DFT results

K2TeSe3 (Cc) by MACE-MPA-0 (machine-learned potential) -> shear modulus (Hill average) 5.40 GPa, Young's modulus (Hill average) 13.65 GPa, Poisson's ratio (Hill average) 0.263, longitudinal speed of sound in a polycrystal 2.237 km/s, transverse speed of sound in a polycrystal 1.268 km/s, elastic Debye temperature 126.6 K
Ce2TiAlO6 (R-3) by MACE-MPA-0 (machine-learned potential) -> highest zone-centre vibration of the computed cell 705.3 cm⁻¹
Mg2SiO4 (Fd-3m), -3.6% biaxial strain in the (001) plane, other dimensions held by DFT (r2SCAN) -> static dielectric constant 7; vs experiment: unstrained Mg2SiO4 (forsterite, Pnma): static permittivity = 6.2 (298 K)
ZrV2S4Se2 (P-3m1), -2.25% biaxial strain in the (0001) plane by rVV10+SOC -> density of states within about 0.2 eV of the Fermi level 0.375 states/eV per atom, largest spin moment on one atom 1.063 μB, largest orbital moment on one atom, in size 0.010 μB
Ga5As4P (Imm2) by MS-B86bl -> electron effective mass 0.05 electron masses
Li2CdCl2Br2 (Cmmm) by DFT (r2SCAN) (remark: without LO-TO splitting) -> highest zone-center phonon 299 cm⁻¹
Cs2K2OI2 (I4/mmm) by SevenNet-l3i5 (machine-learned potential) -> bulk modulus 11 GPa
Sr2AuAs (Fm-3m), on the lattice of Ba2AuAs by DFT-LDA -> lowest optical phonon at the zone centre (negative if imaginary) 42.72 cm⁻¹
K2ThSnSeS3 (Pm) by PET-MAD-S 1.6+D3(BJ) (machine-learned potential) -> volume 28 Å³ per atom
AlSi3C3N (Pm) by hybrid DFT (HSE06) -> calculated smallest direct gap 4.324 eV
Co4HfNbSi4 (Cmmm), +2.4% uniaxial strain along [100], other dimensions held by MACE-MPA-0 (machine-learned potential) -> energy relative to the unstrained cell 7.681 meV/atom, uniaxial stress, positive in tension 7.473 GPa
InAl2Te3 (C2/m) by HSE06+D3(BJ) -> formation energy -0.4 eV per atom